Calculated properties

1. ordered Mg2IrGe0.5Si0.5(11-20) slab (space group P-6m2, No. 187), 4.2 Å film: r2SCAN+SOC calculated band gap 0.00 eV
2. LiNb3O8 (space group P21/m): r2SCAN lattice constant a 3.804 Å, lattice constant b 8.830 Å, lattice constant c 10.51 Å
3. La5RuTe4, (001) film, about 10 Å thick (on the ordered crystal's own axes), with Fe for the outermost Ru: HSE06 calculated band gap 0.00 eV
4. Hf2InB2 (space group Cmmm, No. 65): PBEsol formation energy -0.66 eV/atom
5. Pt2Ge (space group P31m), Cd substituting for Pt (10-fold site), 1 in 18: r2SCAN+SOC density of states within about 0.4 eV of the Fermi level 0.188 states/eV per atom
6. MnCr2TeO8(100) slab (space group Cmmm, No. 65), 9.5 Å film: r2SCAN+rVV10 (remark: not the ground state) surface energy 1.23 J/m2
7. MgScRhPd(110) slab (space group F-43m, No. 216), 11.2 Å film: r2SCAN surface energy 1.47 J/m2
8. Hf5Ti2C7 (space group P-1, No. 2), neutral antisite Ti on the Hf sublattice (site 1 of 3), 42-atom cell, from the pure elements: HSE06 (remark: doubtful: it includes the strain energy of another functional's geometry) formation energy 0.35 eV
9. Ti2Pd2InBi (space group I-42d): sX-LDA calculated smallest direct gap 0.205 eV
10. Cr3MnGa2 (space group P4mm): PBEsol density of states within about 0.4 eV of the Fermi level 0.792 states/eV per atom
11. Ba2HfSe4(100) slab (space group I4/mmm, No. 139), 7.7 Å film: HSE06 electron affinity 3.08 eV
12. Ta2VRu5 (space group Pbam): r2SCAN volume 14.6 Å³/atom